Simulation summary

hydroxylated (101) surface of α-cristobalite SiO2, 4.9 OH nm⁻², all single silanols, reaction O-Ru(C5H5)* + H2O → O-Ru(OH)* + CpH (co-reactant's ligand exchange; following O-H* + RuCp2 → O-Ru(C5H5)* + CpH; the grafted Ru is bonded to one O and one OH of the surface), 1.63 nm² cell by transition-state theory on ωB97M-V//r2SCAN+rVV10 (remark: r2SCAN+rVV10 missed its lab check on barriers; a lower path may exist; a spin crossing wasn't calculated; the products lie above the transition state) => log10 of the rate of crossing the barrier in s⁻¹ (from the gas at 1 Torr, per free site, 200 °C) -7.7, log10 of the rate of crossing the barrier in s⁻¹ (from the gas at 1 Torr, per free site, 300 °C) -6.2, log10 of the rate of crossing the barrier in s⁻¹ (from the gas at 1 Torr, per free site, 400 °C) -5.1, log10 of the rate constant of crossing the barrier in s⁻¹ (from the adsorbed state, 100 °C) -10.7, log10 of the rate constant of crossing the barrier in s⁻¹ (from the adsorbed state, 200 °C) -5.9, log10 of the rate constant of crossing the barrier in s⁻¹ (from the adsorbed state, 300 °C) -2.9
F/Si(100)-(2×1) with F-Si-Si-F dimers, etch step (*Ge)2(*GeF)SiF + HF(g) → (*Ge)(*GeF)SiF2 + *GeH (HF breaking the Si-Ge back bond; Ge in place of three of the site's Si neighbours), 1.18 nm² cell by transition-state theory on HSE06-D3(BJ)//r2SCAN+rVV10 (remark: r2SCAN+rVV10 missed its lab check on barriers) => log10 of the rate of crossing the barrier in s⁻¹ (from the gas at 1 Torr, per free site, 25 °C) -17.8, log10 of the rate of crossing the barrier in s⁻¹ (from the gas at 1 Torr, per free site, 250 °C) -9.0, log10 of the rate of crossing the barrier in s⁻¹ (from the gas at 1 Torr, per free site, 600 °C) -4.2, log10 of the rate constant of crossing the barrier in s⁻¹ (from the adsorbed state, 25 °C) -13.3, log10 of the rate constant of crossing the barrier in s⁻¹ (from the adsorbed state, 250 °C) -2.6, log10 of the rate constant of crossing the barrier in s⁻¹ (from the adsorbed state, 600 °C) 3.1
β-Si3N4(0001) surface terminated with 6.0 F and 6.0 NH per nm², ligand transfer F* + SiCl4 → Cl* + SiFCl3, which hands Cl to a top Si atom (originally bonded to 3 N and 1 F), 1.50 nm² cell by transition-state theory on RPBE//r2SCAN+rVV10 (remark: r2SCAN+rVV10 missed its lab check on barriers) => log10 of the rate of crossing the barrier in s⁻¹ (from the gas at 1 Torr, per free site, 150 °C) -37.6, log10 of the rate of crossing the barrier in s⁻¹ (from the gas at 1 Torr, per free site, 250 °C) -30.2, log10 of the rate of crossing the barrier in s⁻¹ (from the gas at 1 Torr, per free site, 350 °C) -25.2
otherwise H-covered 4H-SiC(000-1) with bilayer steps, reaction PH3(g) → PH2* + H* (dissociative adsorption) at two neighbouring atoms of a step's edge (bare Si and bare Si), 2.62 nm² cell by transition-state theory on rev-vdW-DF2//r2SCAN+rVV10 (remark: r2SCAN+rVV10 missed its lab check on barriers; a barrierless path may exist; a spin crossing wasn't calculated; a structure isn't fully relaxed; its electronic state is in doubt) => log10 of the rate of crossing the barrier in s⁻¹ (from the gas at 1 Torr, per free site, 1100 °C) 4.1, log10 of the rate of crossing the barrier in s⁻¹ (from the gas at 1 Torr, per free site, 1350 °C) 3.9, log10 of the rate of crossing the barrier in s⁻¹ (from the gas at 1 Torr, per free site, 1600 °C) 3.8
otherwise hydrogen-covered germanium (001)-(2×1) surface, reaction Si3H8(g) → SiH(SiH3)2* + H* (dissociative adsorption) at the two atoms of one dimer (bare Ge and bare Ge), 2.56 nm² cell by transition-state theory on RPBE//r2SCAN+rVV10 (remark: r2SCAN+rVV10 missed its lab check on barriers) => log10 of the rate of crossing the barrier in s⁻¹ (from the gas at 1 Torr, per free site, 300 °C) -5.5, log10 of the rate of crossing the barrier in s⁻¹ (from the gas at 1 Torr, per free site, 400 °C) -4.6, log10 of the rate of crossing the barrier in s⁻¹ (from the gas at 1 Torr, per free site, 500 °C) -3.9
otherwise H-covered Si(001)-2×1, reaction Si2H6(g) → SiH3* + SiH3* (dissociative adsorption) at neighbouring atoms of two dimers in one row (bare Ge and bare Ge), 2.36 nm² cell by transition-state theory on HSE06-D3(BJ)//r2SCAN+rVV10 (remark: r2SCAN+rVV10 missed its lab check on barriers) => log10 of the rate of crossing the barrier in s⁻¹ (from the gas at 1 Torr, per free site, 400 °C) 2.8, log10 of the rate of crossing the barrier in s⁻¹ (from the gas at 1 Torr, per free site, 600 °C) 2.6, log10 of the rate of crossing the barrier in s⁻¹ (from the gas at 1 Torr, per free site, 800 °C) 2.5, log10 of the rate of crossing the barrier in s⁻¹ (from the gas at 1 Torr, per free site, 1000 °C) 2.4, log10 of the rate constant of crossing the barrier in s⁻¹ (from the adsorbed state, 400 °C) 8.6, log10 of the rate constant of crossing the barrier in s⁻¹ (from the adsorbed state, 600 °C) 9.2
clean Si0.75Ge0.25(001)-(2×1) strained to Si (−1.0%), reaction SiH4(g) → SiH3* + H* (dissociative adsorption; SiH3 goes to the Ge atom and H to the Si atom) at the two atoms of one dimer (bare Si and bare Ge), 2.36 nm² cell by transition-state theory on r2SCAN+rVV10 (remark: this method missed its lab check on barriers; one random arrangement of the alloy) => log10 of the rate of crossing the barrier in s⁻¹ (from the gas at 1 Torr, per free site, 400 °C) 2.8, log10 of the rate of crossing the barrier in s⁻¹ (from the gas at 1 Torr, per free site, 600 °C) 2.9, log10 of the rate of crossing the barrier in s⁻¹ (from the gas at 1 Torr, per free site, 800 °C) 3.0, log10 of the rate of crossing the barrier in s⁻¹ (from the gas at 1 Torr, per free site, 1000 °C) 3.1, log10 of the rate constant of crossing the barrier in s⁻¹ (from the adsorbed state, 400 °C) 9.5, log10 of the rate constant of crossing the barrier in s⁻¹ (from the adsorbed state, 600 °C) 10.2
α-Al2O3(0001) slab with a fluorinated surface holding 10.2 F per nm², ligand transfer F* + Hhfac → hfac* + HF, which hands hfac to a top Al atom (originally bonded to 2 O and 2 F), 1.37 nm² cell by transition-state theory on r2SCAN+rVV10 (remark: this method missed its lab check on barriers; the starting site has a lower form) => log10 of the rate of crossing the barrier in s⁻¹ (from the gas at 1 Torr, per free site, 350 °C) 4.1, log10 of the rate constant of crossing the barrier in s⁻¹ (from the adsorbed state, 150 °C) 5.5, log10 of the rate constant of crossing the barrier in s⁻¹ (from the adsorbed state, 250 °C) 6.8, log10 of the rate constant of crossing the barrier in s⁻¹ (from the adsorbed state, 350 °C) 7.7
GaAs(110) (clean surface), etch step HCl(g) → Cl (on 1 Ga) + H (on 1 As) (HCl splitting its H-Cl bond, starting over Ga and As), 1.35 nm² cell by transition-state theory on RPBE//r2SCAN+rVV10 (remark: not checked against measurements; a barrierless path may exist; a lower path may exist) => log10 of the rate of crossing the barrier in s⁻¹ (from the gas at 1 Torr, per free site, 25 °C) -6.2, log10 of the rate of crossing the barrier in s⁻¹ (from the gas at 1 Torr, per free site, 250 °C) -2.4, log10 of the rate of crossing the barrier in s⁻¹ (from the gas at 1 Torr, per free site, 600 °C) -0.2
α-AlF3(01-12) with one added AlF3 unit, ligand transfer F* + SiHCl(CH3)2 → H* + SiFCl(CH3)2, which hands H to the added Al atom (originally bonded to 5 F), 1.92 nm² cell by transition-state theory on r2SCAN+rVV10 (remark: this method missed its lab check on barriers; a lower path may exist; the barrier may be largely the molecule's release from another site) => log10 of the rate of crossing the barrier in s⁻¹ (from the gas at 1 Torr, per free site, 150 °C) -11.7, log10 of the rate of crossing the barrier in s⁻¹ (from the gas at 1 Torr, per free site, 250 °C) -9.4, log10 of the rate of crossing the barrier in s⁻¹ (from the gas at 1 Torr, per free site, 350 °C) -7.9, log10 of the rate constant of crossing the barrier in s⁻¹ (from the adsorbed state, 150 °C) -11.3, log10 of the rate constant of crossing the barrier in s⁻¹ (from the adsorbed state, 250 °C) -6.8, log10 of the rate constant of crossing the barrier in s⁻¹ (from the adsorbed state, 350 °C) -3.8
ruthenium (0001) surface with a quarter monolayer of oxygen adsorbed at hcp sites in a (2×2) pattern, reaction NH3 → NH2* + H* (dissociative adsorption), 1.01 nm² cell by transition-state theory on RPBE//r2SCAN+rVV10 (remark: r2SCAN+rVV10 missed its lab check on barriers) => log10 of the rate of crossing the barrier in s⁻¹ (from the gas at 1 Torr, per free site, 400 °C) -2.0, log10 of the rate constant of crossing the barrier in s⁻¹ (from the adsorbed state, 100 °C) -5.9, log10 of the rate constant of crossing the barrier in s⁻¹ (from the adsorbed state, 200 °C) -1.7, log10 of the rate constant of crossing the barrier in s⁻¹ (from the adsorbed state, 300 °C) 1.0, log10 of the rate constant of crossing the barrier in s⁻¹ (from the adsorbed state, 400 °C) 2.9
clean Ge(001)-2×1, reaction SiH2Cl2(g) → SiHCl2* + H* (dissociative adsorption; SiHCl2 goes to the P atom and H to the Ge atom) at the two atoms of one dimer (bare Ge and bare P), 2.56 nm² cell by transition-state theory on r2SCAN+rVV10 (remark: this method missed its lab check on barriers) => log10 of the rate of crossing the barrier in s⁻¹ (from the gas at 1 Torr, per free site, 300 °C) 0.9, log10 of the rate of crossing the barrier in s⁻¹ (from the gas at 1 Torr, per free site, 400 °C) 0.9, log10 of the rate of crossing the barrier in s⁻¹ (from the gas at 1 Torr, per free site, 500 °C) 0.9, log10 of the rate constant of crossing the barrier in s⁻¹ (from the adsorbed state, 300 °C) 8.0, log10 of the rate constant of crossing the barrier in s⁻¹ (from the adsorbed state, 400 °C) 8.5, log10 of the rate constant of crossing the barrier in s⁻¹ (from the adsorbed state, 500 °C) 8.9
OH/H-terminated AlN(10-10) (one OH per surface Al, one H per surface N), etch step *Al + *OH + HCl(g) → *Al-Cl + H2O(g) (HCl turning OH into H2O), 0.93 nm² cell by transition-state theory on HSE06-D3(BJ)//r2SCAN+rVV10 (remark: not checked against measurements; a higher saddle may lie on the way; the saddle covers only a later part of the step; the surface is metastable, as it has a lower form) => log10 of the rate of crossing the barrier in s⁻¹ (from the gas at 1 Torr, per free site, 25 °C) 2.8, log10 of the rate of crossing the barrier in s⁻¹ (from the gas at 1 Torr, per free site, 250 °C) 2.4, log10 of the rate of crossing the barrier in s⁻¹ (from the gas at 1 Torr, per free site, 600 °C) 2.2, log10 of the rate constant of crossing the barrier in s⁻¹ (from the start of the path, 25 °C) 2.0, log10 of the rate constant of crossing the barrier in s⁻¹ (from the start of the path, 250 °C) 6.6, log10 of the rate constant of crossing the barrier in s⁻¹ (from the start of the path, 600 °C) 9.1
(100) surface of HfF4, ligand transfer F* + SiHCl(CH3)2 → Cl* + SiHF(CH3)2, which hands Cl to a top Hf atom (originally bonded to 6 F), 1.52 nm² cell by transition-state theory on ωB97M-V//r2SCAN+rVV10 (remark: r2SCAN+rVV10 missed its lab check on barriers) => log10 of the rate of crossing the barrier in s⁻¹ (from the gas at 1 Torr, per free site, 150 °C) 1.3, log10 of the rate of crossing the barrier in s⁻¹ (from the gas at 1 Torr, per free site, 250 °C) 1.0, log10 of the rate of crossing the barrier in s⁻¹ (from the gas at 1 Torr, per free site, 350 °C) 0.9, log10 of the rate constant of crossing the barrier in s⁻¹ (from the adsorbed state, 150 °C) 1.9, log10 of the rate constant of crossing the barrier in s⁻¹ (from the adsorbed state, 250 °C) 3.9, log10 of the rate constant of crossing the barrier in s⁻¹ (from the adsorbed state, 350 °C) 5.2